Simulation summary

1. RbSeO2F in P21/m, -0.8% biaxial strain in the (001) plane: r²SCAN volume 20 Å³/atom